When N≡Ge3 in place of •Ge≡Ge3 near the (001) Ge/Al₂O₃ interface (at a depth of 0.5 Å in Ge, measured from interface 2 between its lower (001) face and Al₂O₃) is calculated with HSE06 (remark: one site in one model; not checked against measurements), the passivation reaction energy (negative if exothermic) exchanging atoms with N2 molecules and Ge (Fermi level at mid-gap of Ge) is 0.73 eV.